Simulation summary

LaPd5 (space group P6/mmm), (21-30) surface; r2SCAN; electron work function: 3.90 eV
Sc$_{2}$Rh$_{3}$Ge$_{5}$ (021) surface (space group C2/c); PBEsol; electron work function: 3.79 eV
Sc$_{6}$Co$_{5}$ (010) surface (space group Immm); r2SCAN; electron work function: 3.06 eV
ScCoGa$_{5}$ (112) surface (space group P4/mmm), nonmagnetic calculation; r2SCAN; electron work function: 4.53 eV